Computed values

crystal, case, functional, remark, initial-state O 1s binding-energy shift (relative to its element's mean in the defect-free film) [eV], initial-state O 1s binding-energy shift (relative to the same atom without the defect) [eV]
melt-quenched amorphous InGaZnO4 (quench rate 270 K/ps), "O atom (bonded to 2 In, 1 Ga and 1 Zn; 3.67 Å from the defect) at interstitial H (charge -1; as a hydroxyl; nearest metals Zn at 2.2 Å, Zn at 2.3 Å, In at 2.5 Å, In at 2.6 Å and In at 2.7 Å)", r2SCAN meta-GGA, "not checked against measurements; a learned potential made the glass; metals trap two of the electrons, and in HSE06 such forms are almost never as stable as charge +1; includes a lasting rearrangement of the glass; without the cell's charged background, about 0.2 eV higher per unit of positive charge; with the core hole its sign may differ", 0.64, 0.01